{"formula": "ScTaC2(11-20) surface", "sg": "R-3m", "case": "6.3 Å thin film", "xc": "DFT-LDA", "work function [eV]": 3.80}